Computed values

RPBE ΔSCF on r2SCAN+rVV10 geometries gives a surface Ni atom (bonded to 6 Si, and to Nb of the adsorbate; 1.3 Å below the adsorbate-free surface's top heavy atom; one of 2 alike) beside reacted NbCl5 (split into Cl3Nb (on Ni and Si), Cl (on Si) and Cl (on Ni and Si)) on clean NiSi(010) (Pnma setting, b the shortest axis) (coverage 0.89 per nm²) (remark: its lab check passed, but had no case like this; the thin slab distorts; the surface is metastable, as it has a lower form; other products may be lower) a Ni 2p3/2 binding energy shift relative to the substrate peak of -0.57 eV.